GdSnO (P4/nmm) / MACE-MPA-0 (machine-learned potential) / second-order elastic constant C44 18.21 GPa / ν (Hill average) 0.324 / longitudinal sound velocity vl (polycrystalline) 3.865 km s⁻¹ / transverse wave speed cT in a polycrystalline solid 1.972 km s⁻¹ / θD from the mean sound velocity 236.9 K
Sr2LuBiO6 (C2/m), +1.6% biaxial strain in the (010) plane / RS-DDH / calculated Eg 3.88 eV
Ge1 O4 W1 (P4/mmm, tetragonal) / WC / near-Fermi-level density of states (DOS, window half-width ≈ 0.2 eV) 0.543 states/eV per atom
LaFeCN (P4/nmm), at 20 GPa / r²SCAN / near-Fermi-level density of states (DOS, window half-width ≈ 0.2 eV) 0.358 states/eV per atom
Al2 Co3 Ta1 (P4/mmm, tetragonal) / r²SCAN / 589 nm reflectivity 50.38 % / n at 589 nm 3.129 / n at 193 nm 1.872 / 193 nm extinction coefficient 2.535
La2 O7 Si2 (P21, monoclinic) / SevenNet-0 (machine-learned potential) / bulk modulus B0 99 GPa
Rh1 Ti4 Zn1 (P4/nmm, tetragonal) / BLYP / near-Fermi-level density of states (DOS, window half-width ≈ 0.4 eV) 0.800 states/eV per atom
Al1 Ga1 In2 P3 Sb1 (Pm, monoclinic), +0.8% biaxial strain in the (001) plane / r²SCAN / calculated lowest direct bandgap 0.799 eV
Au1 C2 Na1 (P4/mmm, tetragonal), +1% biaxial strain in the (001) plane / SCAN+rVV10 / cell volume per atom 17.8 A^3/atom
Mo6SnSi (P4/mmm) / HSE06 / calculated Eg 0.00 eV
Au4InGaAl2S8 (Amm2) / M06-HF / calculated Eg 6.38 eV
Al5 Co2 Ni2 Ru1 (P4mm, tetragonal) / PBEsol / near-Fermi-level density of states (DOS, window half-width ≈ 0.2 eV) 0.464 states/eV per atom / electron spin polarization in an energy window around EF 5.29 % / highest spin magnetic moment among all atomic sites 0.292 Bohr magnetons